Calculations on Na3AsS4 (Pmn21) with DFT-PBEsol yield an energy of formation of -0.72 eV per atom.